Formula, System, Theory, Remark, Quadrupole coupling C_Q of ¹⁷O [MHz]
amorphous InGaZnO4 (cooled at 3 K/ps), "O atom (bonded to 1 In, 1 Ga and 1 Zn; 2.77 Å from the defect) at an O vacancy holding one H (charge +1; as H on metal; the missing O was bonded to 2 In and 1 Zn; nearest metals Zn at 1.8 Å, In at 2.1 Å, In at 2.1 Å, Ga at 3.3 Å and Zn at 3.5 Å)", HSE06 on r²SCAN geometries, such values missed their lab check; a learned potential made the glass, 4.59